Calculated properties

## Mg4S5Te3Zn4 (P3m1, #156), P(S) center (site 3 of 5), 1 of 15 replaced
r²SCAN results
computed largest eigenvalue gap in the neighborhood of the Fermi level: 0.766 eV
computed HOMO-LUMO gap: 0.000 eV

## CMgRuSc2 (P4/mmm, #123), V(Mg)^0 center, calculated in a cell of 30 atoms
PBEsol results
DOS near EF (about ±0.4 eV): 0.449 states/eV per atom

## Fe6MnNi8Pt (I4mm, #107), Co(Fe) center (site 3 of 6), with 8.33% cobalt
PBEsol results
DOS near EF (about ±0.4 eV): 0.986 states/eV per atom
spin polarization near EF: -17.76 %
net μ_spin per cell: 46.19 μB
maximum local spin moment: 2.923 μB

## SmRh2Si2 (Fmmm)
r²SCAN results
DOS near EF (about ±0.4 eV): 0.919 states/eV per atom
spin polarization near EF: 60.95 %

## Ni2Se3 (R-3, #148)
optB88-vdW results
remark: doubtful: it includes the strain energy of another functional's geometry
enthalpy of formation: -0.28 eV atom⁻¹

## In6YZr5 (Immm, #71), (001) face, 6.7 Å thin film
r²SCAN results
work function Φ: 3.91 eV

## BiIn3Te6 (P21/m), sheet, 1 layer
v2-sregTM results
electron affinity χ: 4.25 eV

## t-Se, Mo(Se) center, with 1.85% molybdenum
r²SCAN+rVV10 results
unit cell dimension a: 4.233 angstrom
c-axis lattice parameter: 5.061 angstrom
mean dopant-site bond length (CN = 2): 2.424 angstrom
volume change per atom: -1.780 %

## Al3As5BGa (Imm2, #44), (100) face, 3.9 Å thin film
HSE12s results
E_vac − E_VBM: 5.75 eV

## MoTe8Ti2Zr, V(Ti)^0 center in a sheet, calculated in a cell of 24 atoms
r²SCAN results
remark: not the ground state
work function Φ: 5.32 eV

## C7NbZr6 (R-3m, #166), V(Zr)^0 center (site 2 of 3), calculated in a cell of 42 atoms
PBEsol results
remark: doubtful: the cell's symmetry or starting geometry may have kept it from a lower structure
DOS near EF (about ±0.4 eV): 0.234 states/eV per atom

## HRbS (Cmcm, #63), (100) face, 4.9 Å thin film
HSE06 results
surface energy per unit area: 0.13 J m⁻²

## TiAl2 (I41/amd), Ta substituting for Ti, 1 in 8
PBEsol results
DOS near EF (about ±0.4 eV): 0.465 states/eV per atom

## Al7In6 (R-3m, #166), Pb(In) center (16-fold site), 1 of 24 replaced
PET-MAD-S 1.6 (machine-learned potential) results
energy of substitution: 0.10 eV

## Ni6PdPt (P4/mmm, #123), Co(Pd) center, 1 of 4 replaced
r²SCAN+rVV10 results
DOS near EF (about ±0.4 eV): 1.061 states/eV per atom
spin polarization near EF: -71.24 %
net μ_spin per cell: 23.57 μB
maximum local spin moment: 2.009 μB

## B2FeNb2 (P4/mbm, #127), Pt(Fe) center, 1 of 6 replaced
HSE06 results
DOS near EF (about ±0.4 eV): 0.283 states/eV per atom
spin polarization near EF: -0.85 %
net μ_spin per cell: 11.61 μB
maximum local spin moment: 2.903 μB

## GeSSe (Pc, #7)
r²SCAN+D3(BJ) results
unit cell dimension a: 6.250 angstrom
length of lattice vector b: 8.329 angstrom
c-axis lattice parameter: 6.140 angstrom
volumetric mass density: 3.901 g/cc
⟨dNN⟩: 2.274 angstrom
interaxial angle β in the conventional cell: 101.9 deg
experiment: GeSSe (β): density 3.6 g/cm³ (after shock compression)

## Li2UN2 (P-3m1), (10-11) surface, 10.5 Å film
LDA results
work function Φ: 2.76 eV

## Hf4In5Zn2 (P2/m, #10)
rVV10 results
DOS near EF (about ±0.4 eV): 0.437 states/eV per atom

## In2MnS6Zr2 (C2/m, #12)
r²SCAN results
remark: not the ground state
unit cell dimension a: 6.409 angstrom
length of lattice vector b: 11.14 angstrom
c-axis lattice parameter: 7.728 angstrom

## rock-salt GaP, (001) face, 5.1 Å thin film
CHGNet 0.3.0 (machine-learned potential) results
surface energy per unit area: 0.05 J m⁻²
experiment: GaP (zinc-blende, F-43m): surface energy 1.9 J/m² ((110) face)

## D024 TiPt3 (P63/mmc), Sb substituting for Pt (site 1 of 2), 1 in 24
PBEsol results
energy of substitution: 1.92 eV

## MoNb2W2 (Fmm2, #42), (110) face, 9.1 Å thin film
HSE06 results
DOS near EF (about ±0.2 eV): 0.601 states/eV per atom

## AuCs3Ge4 (Pmmn, #59), (001) face, 12.2 Å thin film
HSE06 results
computed band gap: 0.88 eV